Calculated properties

[HSE06] Cu2 Pd1 Y3 (space group P4/mmm), (110) facet, slab thickness = 4.9 Å: calculated band gap Eg = 0.0 eV
[HSE06] As1 B5 P2 Sb2 (space group C2), (100) facet, slab thickness = 7.7 Å: E_vac − E_VBM = 5.1 eV
[vdW-DF2] Ag3 Rb1 Te2 (space group P3̄m1), point defect Te_{Ag}⁰, supercell size: 36 atoms (remark: doubtful): net μ_spin per cell = 0.449 μ_B, maximum local spin moment = 0.074 μ_B
[HSE06] barium manganese tetrafluoride (space group Cmc2₁), point defect Ni_{Mn}, 1/4 substitution (remark: not the ground state): calculated largest energy gap near the Fermi level = 4.571 eV, calculated energy separation between the highest filled and lowest empty states = 4.571 eV, net μ_spin per cell = 17 μ_B, maximum local spin moment = 4.425 μ_B
[WC] Fe7 Rh1 (space group Im3̄m): mean density of states in a window of roughly ±0.4 eV centred on EF = 0.879 states/eV per atom, degree of spin polarisation around EF = 7.51 %, maximum local spin moment = 2.549 μ_B
[PBEsol] Co1 Fe2 Pt1 (space group I4̄m2), point defect Vac_{Fe}⁰ (site 2 of 2), supercell size: 36 atoms: mean density of states in a window of roughly ±0.4 eV centred on EF = 1.112 states/eV per atom, degree of spin polarisation around EF = -34.50 %, net μ_spin per cell = 63.17 μ_B, maximum local spin moment = 2.782 μ_B
[r2SCAN] Fe3 Hf4 Mn1 (space group P4/mmm), (110) facet, slab thickness = 11.0 Å: mean density of states in a window of roughly ±0.2 eV centred on EF = 0.599 states/eV per atom, degree of spin polarisation around EF = -32.15 %, maximum local spin moment = 3.498 μ_B
[r2SCAN+D3(BJ)] Al6 Cu7 (space group R3̄m), (101̄1) facet, slab thickness = 8.3 Å: mean density of states in a window of roughly ±0.2 eV centred on EF = 0.334 states/eV per atom
[HSE06] Ba5Ca, (10-10) film, about 13 Å thick ({11-20} on the underlying hexagonal axes), with Sr for the outermost Ba: calculated band gap Eg = 0.0 eV
[r2SCAN] Mg3 Nb6 O11 (space group P3̄m1), point defect Rh_{Mg} (4-fold site), 1/6 substitution: ΔE_sub = 6.2 eV
[vdW-DF-cx] As2 Yb1 Zn2 (space group P3̄m1), point defect Vac_{Yb}⁰, relative to the pure elements, supercell of 30 atoms (remark: doubtful: it includes the strain energy of another functional's geometry): defect formation enthalpy ΔHf = 4.3 eV
[r2SCAN+D3(BJ)] Cl6 Li1 Rb1 Sn1 (space group P312), (112̄0) facet, slab thickness = 6.5 Å: E_vac − E_VBM = 7.8 eV
[PBEsol] Br3 Cl1 Li8 O2 (space group Amm2): effective mass of electrons = 0.45 m₀
[PET-OMat-S (machine-learned potential)] Ge2 Si2 Ti5 W1 (space group Cmmm): atomic volume = 16 Å^3/atom
[M11-L] Sr3TiAl2O9 (space group P-3m1): mean density of states in a window of roughly ±0.4 eV centred on EF = 0.551 states/eV per atom
[r2SCAN] Cr4 Ni5 Rh4 (space group I4/m), (110) facet, slab thickness = 13.0 Å: average nearest-neighbor distance = 2.473 Å, film thickness (nucleus to nucleus) = 12.61 Å, shortest nearest-neighbor distance = 2.441 Å